| Compound | Space group | System | Functional | Remark | Result |
|---|---|---|---|---|---|
| Cu3VO4 | I-42m | - | r2SCAN+U | - | crystal density 5.52 g/cm3; decomposition energy (negative if stable) 55 meV atom⁻¹ |
| IrRu | Pmma | (0 0 1) surface plane | r²SCAN | - | surface energy σ 2.98 J/m2 |
| SnIn3Br5 | P-1 | - | r2SCAN+rVV10 | - | crystal density 4.90 g/cm3; decomposition energy (negative if stable) 37 meV atom⁻¹; cohesive energy of the solid 2.83 eV atom⁻¹ |
| Si: the Si(001) surface with 3 Ge and 2 H added, and 1 Si removed, structure e21c48 | - | - | PBEsol | - | energy relative to the starting structure 0.11 eV |
| PbGeS2 | P-1 | - | HSE06 | - | calculated minimum vertical gap between the valence and conduction bands 1.89 eV |
| InSbO4 | Cmmm | (1 0 0) surface plane | r2SCAN+rVV10 | - | IE (semilocal DFT) 7.82 eV; semi-local DFT electron affinity (EA) 6.37 eV |
| La2GdLuO6 | P21/c | - | r²SCAN | the magnetic order is undecided | max. atomic moment 6.84 Bohr magnetons; magnetisation μ_0M 0.54 T; E(lowest non-FM order) − E(FM) 0.0 meV per magnetic atom |
| ScBa3Po2Se3 | P6_3/mcm | (10-11) surface plane | r2SCAN+rVV10 | - | surface energy σ 0.63 J/m2 |
| CuAu-ordered Ga0.5Al0.5As | - | - | HSE06 | - | calculated electronic band gap 1.88 eV |
| ZrBr | R-3m | - | r2SCAN+rVV10 | - | ΔE_f -1.18 eV atom⁻¹ |
| +1.2%-strained Ge(111) with a mixed 2:1 P/Cl termination | - | - | LDA | - | grafting energy E_graft 0.390 eV per site; ionisation potential I_p 5.84 eV; E_ea 5.84 eV |
| Tl3AgO2F4 | P21/m | - | r2SCAN+rVV10 | - | crystal density 9.06 g/cm3; cohesive energy of the solid 3.36 eV atom⁻¹ |